Calculated properties

Within r2SCAN, the cubic perovskite CsCdF3(2 1 0) surface (terminated by half a plane of CsF over CdF2) is found to have a calculated E_g(surface) of 3.80 eV.

The (010) surface of BaAu2GeSe4 (space group I222) (ending in 2 Se over BaAu2Ge) was studied in r²SCAN+rVV10, where its calculated E_g(surface) equals 0.61 eV.

The (131) surface of Ca6Te5Se (space group C2/m) (ending in Ca6Te5Se over Ca6Te5Se) was studied in r²SCAN+rVV10, where its calculated E_g(surface) equals 1.91 eV.

Within r2SCAN, the MgPdO3(11-20) surface (space group R3c, #161) (terminated by O over 2 O) is found to have a calculated E_g(surface) of 0.34 eV.